Calculated properties

MS2 predicts that WRu2Ir [P4/mmm] has an atomic volume of 14.0 Å³/atom. DFT-HSE06 gives Ca3Sn2PbSe6 [C2/m] a computed Eg of 0.29 eV. DFT-r2SCAN gives CuAl [Pm-3m] (+2.4% (001) biaxial strain) a softest optical mode frequency at q = 0 (negative if unstable) of 256.4 cm-1. HSE06+D3(BJ) predicts that GeBiTe2Se [C2] (remark: without LO-TO splitting) has a highest optical phonon frequency at Γ of 312 cm-1. DFT-PBEsol gives LaAgO3 [Ama2] a static dielectric constant ε0 of 14.8. DFT-PBEsol gives Ta2NbV3AsP5 [Cm] an atomic volume of 14.5 Å³/atom. MGGAC gives ScTlGeI6 [P312] (remark: doubtful) a CBM effective mass of 2.66 m_e. DFT-PBEsol predicts that KRb2InF4 [Pm] has a computed smallest valence-to-conduction band gap at the same k-point of 3.581 eV. rVV10 predicts that SnCdSe2 [Pmmn] has a formation energy from the elements of -0.39 eV/atom. DFT-r2SCAN predicts that Zn3InAlSeS5 [R3] has an ε∞ (isotropic average) of 5.374, a directionally averaged long-wavelength refractive index of 2.318 and a ne − no of 0.023. WC gives LaMg2Si2 [I4/mmm] a computed Eg of 0.00 eV. HSE06+D3(BJ) predicts that Hg2PI2 [P-1] (remark: without LO-TO splitting) has a highest optical phonon frequency at Γ of 450 cm-1. DFT (LDA) gives AlP [P42/mnm] a computed smallest valence-to-conduction band gap at the same k-point of 1.700 eV. Measurements on AlP (F-43m) find a smallest direct gap of 3.6 eV (298 K, at zone centre). PET-OMat-S (machine-learned potential) predicts that Ta5Nb [Cmmm] has a modulus of rigidity (Hill average) of 30.75 GPa, a modulus of elasticity (Hill average) of 87.39 GPa, a Poisson's ratio (Voigt–Reuss–Hill average) of 0.421, a polycrystalline P-wave velocity of 3.857 km/s, a polycrystalline transverse sound velocity of 1.426 km/s and an elastic-constant Debye temperature TD of 183.1 K. PET-OMat-S (machine-learned potential) gives Gd3Rb2TlS6 [C2/m] a formation energy from the elements of -1.75 eV/atom. DFT-r2SCAN gives GdIr3Pt2 [P6/mmm] a magnetic moment per atom of 1.15 μB/atom.